hybrid DFT (HSE06) predicts that a neutral zirconium self-interstitial in Zr₄SnS₈ (No. 166) (26-atom simulation cell, with respect to the elemental phases) (remark: doubtful: it includes the strain energy of another functional's geometry) has an E_f of -0.55 eV.
DFT (r2SCAN) gives the (001) surface of Sr2PdIn2 (C2/m) (11.0 Å film) (remark: doubtful) a density of states within about 0.2 eV of the Fermi energy of 0.695 states/eV per atom.
HISS gives a (11-20) slab of CdZn₃Se₂Te₂ (No. 160) (10.5 Å thick) an ionization energy of 6.20 eV.
rev-vdW-DF2 gives Pd substituting for Pt (site 1 of 2) in RhPt3 (P4/mmm) (under +2.4% of biaxial strain in the (001) plane, 1 in 24) (remark: doubtful: it includes the strain energy of another functional's geometry) a substitution energy of 0.06 eV.
hybrid DFT (HSE06) gives a (100) slab of CaAg₂SiSe₄ (No. 23) (7.0 Å thick) (remark: doubtful: the cells may differ in a second way, such as a distortion that only some of them made, so their differences needn't come from the stated change) an E_surf of 0.21 J/m2.
hybrid DFT (HSE06) predicts that gold-site palladium in Y₃Au₂Al₃ (No. 157) (1 out of 6) (remark: doubtful: it includes the strain energy of another functional's geometry) has a substitution energy of -0.49 eV.
DFT (PBEsol) gives a (110) slab of MgZr₄Rh₅ (No. 123) (9.2 Å thick) a workfunction of 4.03 eV.
hybrid DFT (HSE06) gives In₂Ga₃P₃As₂ (No. 160) a computed width of the largest electronic gap close to E_F of 0.975 eV and a computed HOMO-LUMO energy gap ΔE_HL of 0.975 eV.